Simulation summary

formula  symmetry  case  method  frequency below which heat is carried in 100 nm grains (50%) [cm-1]  frequency below which heat is carried in 100 nm grains (90%) [cm-1]
ErBi2O4Cl  P4/mmm  at 600 K  r2SCAN meta-GGA  71  346
CaMg5Se6  C2/m, #12  for T = 300 K  r2SCAN meta-GGA  80  142